Computed values

[r2SCAN0] Au3CsS2 [No. 164], neutral interstitial O (O_i), 36-atom supercell: computed largest E_g near the Fermi energy = 3.493 eV, computed energy separation between the highest filled and lowest empty states = 3.493 eV
[r2SCAN meta-GGA] Ga3InBa2Ge4 [No. 115]: density of electronic states g(E) within roughly 0.4 eV on either side of the Fermi level = 0.323 states/eV per atom